Simulation summary

hcp Ru(11-20) with a flat, clean surface, 80 Å² surface cell by PBEsol + Boltzmann transport (remark: the same calculation in r2SCAN missed its lab check) → diffuseness 1 - p of electron scattering (share of drift momentum lost, 0 if specular) 0.617, added resistivity times thickness per surface of a thick film (averaged over current directions) 4.77 μΩ cm nm, added resistivity times thickness per surface of a thick film (current along [0001]) 2.54 μΩ cm nm, added resistivity times thickness per surface of a thick film (current along [1-100]) 7.01 μΩ cm nm, diffuseness 1 - p of electron scattering (share of drift momentum lost, 0 if specular) (before relaxation) 0.638, added resistivity times thickness per surface of a thick film (if it were fully diffuse) 7.73 μΩ cm nm
flat, clean (110) facet of CsCl-structured OsAl, 102 Å² surface cell by PBEsol + SOC + Boltzmann transport (remark: the same calculation in r2SCAN missed its lab check on pure metals; the bare face reconstructs in this cell) → diffuseness 1 - p of electron scattering (share of drift momentum lost, 0 if specular) 0.474, added resistivity times thickness per surface of a thick film (averaged over current directions) 5.51 μΩ cm nm, added resistivity times thickness per surface of a thick film (current along [001]) 2.56 μΩ cm nm, added resistivity times thickness per surface of a thick film (current along [1-10]) 8.44 μΩ cm nm, diffuseness 1 - p of electron scattering (share of drift momentum lost, 0 if specular) (before relaxation) 0.408, added resistivity times thickness per surface of a thick film (if it were fully diffuse) 11.63 μΩ cm nm
fcc copper (110) surface with one adsorbed sulfur atom per cell, 108 Å² surface cell by LAK + Boltzmann transport (remark: the same calculation in r2SCAN missed its lab check) → diffuseness 1 - p of electron scattering (share of drift momentum lost, 0 if specular) 0.414, added resistivity times thickness per surface of a thick film (averaged over current directions) 5.46 μΩ cm nm, added resistivity times thickness per surface of a thick film (current along [1-10]) 4.68 μΩ cm nm, added resistivity times thickness per surface of a thick film (current along [001]) 6.25 μΩ cm nm, diffuse-scattering cross-section per defect 33.0 Å², rise in resistivity times thickness over the clean surface's, scaled to one defect per nm² 4.35 μΩ cm nm
Pmmn Cu3Al(100) roughened by 0.5 monolayer of its own atoms on random lattice sites, mean of 2 samples, 92 Å² surface cell, with the a axis shorter than b by LAK + Boltzmann transport (remark: the same calculation in r2SCAN missed its lab check on pure metals) → diffuseness 1 - p of electron scattering (share of drift momentum lost, 0 if specular) 0.685, added resistivity times thickness per surface of a thick film (averaged over current directions) 12.09 μΩ cm nm, added resistivity times thickness per surface of a thick film (current along [001]) 11.43 μΩ cm nm, added resistivity times thickness per surface of a thick film (current along [010]) 12.76 μΩ cm nm
Si-terminated C54 TiSi2(010) under a thin melt-quenched Al2O3 layer, layer of 49 atoms per nm², mean of 2 samples, cut with its top layer 0.72 Å above the next (Ti) layer, 163 Å² surface cell, with a the shortest axis and c the longest by PBEsol + Boltzmann transport (remark: the same calculation in r2SCAN missed its lab check on pure metals; a learned potential made the layer; the bare face reconstructs in this cell) → diffuseness 1 - p of electron scattering (share of drift momentum lost, 0 if specular) 0.822, added resistivity times thickness per surface of a thick film (averaged over current directions) 15.93 μΩ cm nm, added resistivity times thickness per surface of a thick film (current along [100]) 15.59 μΩ cm nm, added resistivity times thickness per surface of a thick film (current along [001]) 16.28 μΩ cm nm
bcc Mo(111) capped with a thin melt-quenched Al2O3 layer, layer of 48 atoms per nm², mean of 2 samples, 155 Å² surface cell by r²SCAN + Boltzmann transport (remark: this method missed its lab check; a learned potential made the layer) → diffuseness 1 - p of electron scattering (share of drift momentum lost, 0 if specular) 0.924, added resistivity times thickness per surface of a thick film 10.67 μΩ cm nm
Pd/Si-terminated Fe2P-type Pd2Si(0001) with a flat, clean surface, cut with its top layer 1.75 Å above the next (Pd/Si) layer, termination variant 1, primitive surface cell by r²SCAN + Boltzmann transport (remark: this method missed its lab check on pure metals) → diffuseness 1 - p of electron scattering (share of drift momentum lost, 0 if specular) 0.055, added resistivity times thickness per surface of a thick film 2.75 μΩ cm nm, diffuseness 1 - p of electron scattering (share of drift momentum lost, 0 if specular) (before relaxation) 0.093, added resistivity times thickness per surface of a thick film (if it were fully diffuse) 49.87 μΩ cm nm
CsCl-type RhAl with its (110) face coated by a thin layer of melt-quenched Al2O3, layer of 50 atoms per nm², mean of 2 samples, 100 Å² surface cell by PBEsol + Boltzmann transport (remark: the same calculation in r2SCAN missed its lab check on pure metals; a learned potential made the layer; a wider cell would probably scatter more) → diffuseness 1 - p of electron scattering (share of drift momentum lost, 0 if specular) 0.371, added resistivity times thickness per surface of a thick film (averaged over current directions) 10.27 μΩ cm nm, added resistivity times thickness per surface of a thick film (current along [001]) 12.39 μΩ cm nm, added resistivity times thickness per surface of a thick film (current along [1-10]) 8.12 μΩ cm nm